DFT results

Formula & Theory & Fine-structure parameter D [MHz] & Contact hyperfine parameter a for ¹³C on site C1 [MHz] & Electron–nuclear dipolar coupling b for the ¹³C nucleus at C1 [MHz] \\
\hline
NV⁻ center in 3C-SiC with Sn at a back site under (−2, +1.5, −2)% strain & VASP (PBE) & 1448 & 63.9 & 21.5 \\